Calculated properties

Q: What does HSE06 on r2SCAN geometries give for an O atom (bonded to 1 Ga and 2 Zn; 2.96 Å from the defect) at an O vacancy holding one H (charge +1; as H on metal; the missing O was bonded to 1 Ga and 3 Zn; nearest metals Ga at 1.7 Å, Zn at 2.0 Å, Zn at 2.3 Å, Zn at 2.4 Å and Zn at 3.4 Å) in amorphous Ga-Zn-O with Ga:Zn = 1:5 (remark: such values missed their lab check; a learned potential made the glass)?
A: The ¹⁷O quadrupolar coupling constant C_Q is 4.10 MHz.

Q: What does HSE06 on r2SCAN geometries give for an O atom (bonded to 3 In at 2.00 to 2.14 Å) in amorphous indium gallium zinc oxide with an atomic ratio of In:Ga:Zn = 3:2:1 (quenched structure 6, no defects) (remark: such values missed their lab check; a learned potential made the glass)?
A: The ¹⁷O quadrupolar coupling constant C_Q is 3.83 MHz.

Q: What does LAK on r2SCAN geometries give for an O atom (bonded to 3 In; 3.62 Å from the defect) at an O vacancy with one H 3.8 Å away (charge -1; as H on metal; the missing O was bonded to 3 In; the metals nearest to the vacant site are In at 1.8 Å, In at 1.9 Å, In at 2.2 Å, In at 3.5 Å and In at 3.5 Å) in amorphous In₂O₃ (remark: such values missed their lab check; a learned potential made the glass; it may ionize in a larger cell; metals trap two of the electrons, and in HSE06 such forms are almost never as stable as charge +1; the sign means little, as η is near 1)?
A: The ¹⁷O quadrupolar coupling constant C_Q is 3.82 MHz.

Q: What does DFT-r2SCAN give for an O atom (bonded to 3 In and 1 Ga; 3.40 Å from the defect) at interstitial H (charge +1; as a hydroxyl; nearest metals Ga at 2.3 Å, In at 2.6 Å, In at 2.6 Å, Ga at 2.7 Å and Ga at 2.7 Å) in amorphous In-Ga-O with In:Ga = 1:2 (remark: such values missed their lab check; a learned potential made the glass)?
A: The ¹⁷O quadrupolar coupling constant C_Q is 1.85 MHz and the quadrupole asymmetry parameter η is 0.70.

Task: estimate the LAK on r2SCAN geometries result for an O atom (bonded to 2 Ga and 1 Zn; to 1 In, 2 Ga and 1 Zn without the defect; 1.93 Å from the defect) at an O vacancy (charge +2; the missing O was bonded to 1 In and 3 Ga; nearest metals Ga at 2.1 Å, Ga at 2.2 Å, Ga at 2.3 Å, In at 2.5 Å and Ga at 3.1 Å) in amorphous indium gallium zinc oxide with an atomic ratio of In:Ga:Zn = 1:4:1 (remark: such values missed their lab check; a learned potential made the glass; includes a lasting rearrangement of the glass).
Answer: ¹⁷O quadrupolar coupling constant C_Q 4.90 MHz

Q: What does HSE06 on r2SCAN geometries give for an O atom (bonded to 3 In and 1 Zn at 1.97 to 2.27 Å) in amorphous In-Zn-O with In:Zn = 2:1 (quenched structure 4, no defects) (remark: such values missed their lab check; a learned potential made the glass)?
A: The ¹⁷O quadrupolar coupling constant C_Q is -2.24 MHz.

Q: What does LAK on r2SCAN geometries give for an O atom (bonded to 3 Ga; 3.01 Å from the defect) at an O vacancy holding one H (charge +1; as H on metal; the missing O was bonded to 3 Ga; nearest metals Ga at 1.7 Å, Ga at 1.9 Å, Ga at 2.8 Å, Ga at 2.9 Å and Ga at 3.2 Å) in amorphous Ga2O3 (remark: such values missed their lab check; a learned potential made the glass)?
A: The ¹⁷O quadrupolar coupling constant C_Q is 5.30 MHz.

Task: estimate the HSE06 on r2SCAN geometries result for an O atom (bonded to 2 Ga and 1 Zn; 3.38 Å from the defect) at interstitial H (charge -1; as a hydroxyl; nearest metals Ga at 2.3 Å, Zn at 2.5 Å, Zn at 3.0 Å, In at 3.2 Å and Zn at 3.4 Å) in amorphous indium gallium zinc oxide with an atomic ratio of In:Ga:Zn = 1:3:2 (remark: such values missed their lab check; a learned potential made the glass; metals trap two of the electrons, and in HSE06 such forms are almost never as stable as charge +1; the sign means little, as η is near 1).
Answer: ¹⁷O quadrupolar coupling constant C_Q 4.86 MHz